Simulation summary

- Co3NiSi4 in R3: DFT (PBE) ΔHf -0.57 eV per atom
- trigonal GeSSe in No. 156: DFT (r2SCAN) (remark: doubtful: it includes the strain energy of another functional's geometry) ΔHf -0.20 eV per atom
- TiWS2Se2 in P-6m2: PBE+D3(BJ) ΔHf -0.93 eV per atom
- monoclinic Bi3SbSeTe5 in No. 8: PET-OMat-S (machine-learned potential) ΔHf -0.22 eV per atom
- trigonal CdMnTe2 in No. 156: DFT (PBE) (remark: not the ground state) ΔHf -0.27 eV per atom
- SrSn2Si2 in P-3m1: optB86b-vdW ΔHf -0.15 eV per atom
- BaSrO2 in R-3m: MACE-MPA-0 (machine-learned potential) ΔHf -2.01 eV per atom
- rhombohedral ZrTiS4 in No. 166: optB88-vdW (remark: doubtful: it includes the strain energy of another functional's geometry) ΔHf -1.34 eV per atom
- orthorhombic Sc2CrPdSi3 in No. 62: DFT (PBE) ΔHf -0.62 eV per atom
- MgSeO4 in Cmcm: DFT (PBEsol) ΔHf -1.51 eV per atom; vs expt.: MgSeO4 (phase not stated): formation enthalpy = -968.04 kJ/mol (298 K)
- Ga4PSb3 in Cm: DFT (r2SCAN) (remark: doubtful: it includes the strain energy of another functional's geometry) ΔHf -0.25 eV per atom
- monoclinic MgSn5O6 in No. 8: vdW-DF (remark: doubtful: it includes the strain energy of another functional's geometry) ΔHf -1.47 eV per atom
- orthorhombic ReTiMo2Te8 in No. 25: rVV10 ΔHf -0.15 eV per atom
- hexagonal HfMo in No. 187: LAK (remark: doubtful: it includes the strain energy of another functional's geometry) ΔHf 0.44 eV per atom
- orthorhombic Zn2Cd2SSeTe2 in No. 25: SCAN (remark: doubtful: it includes the strain energy of another functional's geometry) ΔHf -0.60 eV per atom
- tetragonal KTi2CP in No. 99: MACE-MPA-0 (machine-learned potential) ΔHf -0.43 eV per atom